Calculated properties

r2SCAN run on bixbyite Sc₂O₃, substitutional chlorine on the oxygen site finished: d_min(Cl–Sc), q = 0 = 2.36 Å, off-center displacement of Cl (charge state 0) = 0.29 Å, d_min(Cl–Sc), q = -1 = 2.37 Å, off-center displacement of Cl (charge state -1) = 0.28 Å